Task: estimate the r2SCAN result for LiCa2CoN2 (space group Pmmm, orthorhombic).
Answer: magnetization M 0.00 μB/atom

Task: estimate the r2SCAN result for Na3Li2Co3N3 (space group P-62m, hexagonal).
Answer: magnetization M 0.00 μB/atom

Task: estimate the r2SCAN result for Th13Co8Au6Sn13 (space group R3, rhombohedral).
Answer: magnetization M 0.00 μB/atom

Task: estimate the r2SCAN result for BaPtSb (space group P-6m2, hexagonal).
Answer: magnetization M 0.00 μB/atom

Task: estimate the r2SCAN result for LiOsWO6 (space group P-31c, trigonal).
Answer: magnetization M 0.00 μB/atom

Task: estimate the r2SCAN result for LuPtSn (space group F-43m, cubic).
Answer: magnetization M 0.00 μB/atom

Q: What does PBE give for Ag2CaTiO4 (space group Pnnm)?
A: The magnetization M is 0.00 μB/atom.

Q: What does r²SCAN+U give for BiCoF6 (space group P2/c, monoclinic)?
A: The magnetization M is 0.00 μB/atom.

Task: estimate the PBE result for ScCuAl (space group Cmcm, orthorhombic).
Answer: magnetization M 0.00 μB/atom

Q: What does r²SCAN+U give for FeTi2VO7 (space group P-1, triclinic) (remark: the magnetic order is undecided)?
A: The magnetization M is 0.00 μB/atom.

Task: estimate the r2SCAN result for RhBe (space group P213, cubic).
Answer: magnetization M 0.00 μB/atom

Q: What does r2SCAN give for SrVO3Cl (space group Pnma, orthorhombic)?
A: The magnetization M is 0.00 μB/atom.